DFT results

## Cs2AgRhF6 [Fm-3m]
r²SCAN results
remark: doubtful
hole effective mass (harmonic mean over directions): 6.966 m₀